formula & case & theory & remark & result \\
\hline
bare Ru(0001) slab & reaction C6H13S* → C6H12 + SH* at a full inhibitor layer of hexanethiol (bound by HexSH → C6H13S* + ½ H2; 5.7 per nm²), 1.57 nm² cell & r²SCAN+rVV10 & this method missed its lab check on layers' densities and losses & ΔE_rxn to the adsorbed products 1.37 eV \\
acetylacetone (enol) adsorbed on hydroxylated monoclinic ZrO2(-111), with 4.5 bridging OH per nm² & coverage 0.75 per nm², intact & ωB97M-V//r²SCAN+rVV10 & not checked against measurements; at best metastable, as a reacted form is lower in r2SCAN+rVV10; a bond of the surface opens & adsorption energy (negative if bound) -1.49 eV \\